We ran r²SCAN+rVV10 on amorphous Si60Al27B13 oxide (remark: a learned potential made the glass) and found that its harmonic specific heat at 500 K is 1.00 J/(g K) and its harmonic specific heat at 600 K is 1.07 J/(g K).
When amorphous In19Sn11Se70 is calculated with r²SCAN+rVV10 (remark: a learned potential made the glass), the harmonic specific heat at 100 K is 0.206 J/(g K), the harmonic specific heat at 150 K is 0.239 J/(g K), the harmonic specific heat at 200 K is 0.254 J/(g K), the harmonic specific heat at 250 K is 0.262 J/(g K), the harmonic specific heat at 300 K is 0.266 J/(g K) and the harmonic specific heat at 400 K is 0.271 J/(g K).
We ran r²SCAN+rVV10 on S$_{71}$Se$_{24}$Ge$_5$ glass (remark: a learned potential made the glass) and found that its harmonic specific heat at 500 K is 0.527 J/(g K) and its harmonic specific heat at 600 K is 0.534 J/(g K).
We ran r²SCAN+rVV10 on amorphous As26Ge21Te43Se10 (remark: a learned potential made the glass) and found that its harmonic specific heat at 500 K is 0.252 J/(g K) and its harmonic specific heat at 600 K is 0.253 J/(g K).
When Ta$_2$O$_5$-PbO-Al$_2$O$_3$ glass (molar ratio 44.3:47.3:8.4) is calculated with r²SCAN+rVV10 (remark: a learned potential made the glass), the harmonic specific heat at 500 K is 0.320 J/(g K) and the harmonic specific heat at 600 K is 0.330 J/(g K).
When Si$_{0.39}$Y$_{0.36}$Al$_{0.25}$O$_{1.23}$N$_{0.31}$ glass is calculated with r²SCAN+rVV10 (remark: a learned potential made the glass), the harmonic specific heat at 500 K is 0.718 J/(g K) and the harmonic specific heat at 600 K is 0.754 J/(g K).
When amorphous La52Al48 oxide is calculated with r²SCAN+rVV10 (remark: a learned potential made the glass), the harmonic specific heat at 100 K is 0.188 J/(g K), the harmonic specific heat at 150 K is 0.275 J/(g K), the harmonic specific heat at 200 K is 0.341 J/(g K), the harmonic specific heat at 250 K is 0.391 J/(g K), the harmonic specific heat at 300 K is 0.428 J/(g K) and the harmonic specific heat at 400 K is 0.477 J/(g K).
When HfO$_2$-La$_2$O$_3$-Al$_2$O$_3$-Ta$_2$O$_5$ glass (molar ratio 54:22.6:18.2:5.1) is calculated with r²SCAN+rVV10 (remark: a learned potential made the glass), the harmonic specific heat at 100 K is 0.144 J/(g K), the harmonic specific heat at 150 K is 0.210 J/(g K), the harmonic specific heat at 200 K is 0.263 J/(g K), the harmonic specific heat at 250 K is 0.302 J/(g K), the harmonic specific heat at 300 K is 0.332 J/(g K) and the harmonic specific heat at 400 K is 0.369 J/(g K).